We ran HSE06 on a gold substitutional in elemental silicon (total spin moment of 2 μB in the +1 charge state and 1 μB in the 0 charge state) (remark: the spin is unsure) and found that its mass-weighted atomic displacement between the relaxed +1 and 0 charge states is 2.03 amu^½ Å and its ΔR_max between charge states +1 and 0 is 0.11 Å.
We ran r²SCAN+rVV10 on polar orthorhombic (Pca21) HfO2 with Ni on 6.25% of the cation sites and compensating vacancies on 3.12% of the O sites (at zero stress, one Hf30Ni2O62 SQS realization, spatially uniform switching, roles of polar and spacer layers exchanged) (remark: not checked against measurements) and found that its ΔE between final and initial polarization states, E_final − E_initial, with dopants kept on their original sites is 35.1 meV per formula unit and its spontaneous polarisation along c, taken as half the switched charge is 46.2 μC/cm².
We ran r²SCAN ΔSCF on r²SCAN+rVV10 geometries on a C atom (bonded to 3 H and Si; C-Si 1.86 Å; one of 2 alike) of intact adsorbed SiMe3(NMe2) on SiO2 (amorphous, dried, strained and exposed Si, free OH: 1.4/nm²) (surface concentration Γ = 0.69 nm⁻²) (remark: its lab check passed, but had no case like this; one small patch, and a learned potential made the glass; the surface is metastable, as it has a lower form) and found that its BE(C 1s) relative to E_vac of the surface prior to adsorption (single-line experimental calibration) is 290.46 eV.
We ran r²SCAN+rVV10 on wurtzite Al0.67Sc0.33N with 6.25% Be on the cation sublattice compensated by V_N on 2.08% of N sites (zero external stress, random alloy modelled by one Al29Sc16Be3N47 SQS) (remark: this method missed its lab check) and found that its in-plane optical dielectric constant (perpendicular to c) is 5.02 and its electronic dielectric constant along [0001] is 5.28.